Computed values

Formula & Symmetry & Theory & Occupation n_3d per Zn atom & Zinc 3d band centre (filled states only, Fermi level at zero) [eV] & Occupation n_3d per V atom & Vanadium 3d band centre (filled states only, Fermi level at zero) [eV] & Occupation n_5s per Te atom & Tellurium 5s band centre (filled states only, Fermi level at zero) [eV] \\
\hline
tetragonal ZnV$_2$Te$_4$ & I4$_1$/amd & r²SCAN+rVV10 & 10 & -7.44 & 3.8 & -1.53 & 1.8 & -11.32 \\